Formula, Method, O-C distance in the transition state (breaking bond) [Å], Magnitude of the transition state's imaginary frequency (rigid slab) [cm-1], Net Bader charge on the adsorbate in the transition state [e], Zero-point correction to the forward barrier [eV]
the reaction CO2* → CO* + O* on Rh(111), rev-vdW-DF2, 1.78, 445, -0.72, -0.06